First-principles data

1. Mn5 Si2 (space group P4₁2₁2): r2SCAN centroid of the Mn-projected phonon DOS 204 1/cm, centroid of the Si-projected phonon DOS 287 1/cm
2. V4GaC3 (space group P63/mmc), Ga 2p core level, reference: gallium, in space group 64: r2SCAN XPS binding energy referenced to EF 1116.37 eV, core-level shift -0.03 eV, initial-state contribution to the core-level shift -0.14 eV, final-state contribution to the core-level shift 0.11 eV
3. Pr3UO6Cl3 (space group P63/m): r2SCAN root-mean-square displacement of praseodymium along the c axis at 298 K 0.077 Å, root-mean-square displacement of praseodymium perpendicular to the c axis at 298 K 0.080 Å, root-mean-square displacement of uranium along the c axis at 298 K 0.055 Å, root-mean-square displacement of uranium perpendicular to the c axis at 298 K 0.072 Å, root-mean-square displacement of oxygen along the c axis at 298 K 0.081 Å, root-mean-square displacement of oxygen perpendicular to the c axis at 298 K 0.089 Å
4. Zr3Ni2Pd2Sb4 (space group Pm), holes: HSE06 + spin-orbit coupling thermopower S with 1e+18 carriers/cm³ at 600 K -20 μV/K, thermopower S with 1e+19 carriers/cm³ at 600 K -20 μV/K, thermopower S with 1e+20 carriers/cm³ at 600 K -18 μV/K, thermopower S with 1e+21 carriers/cm³ at 600 K 5 μV/K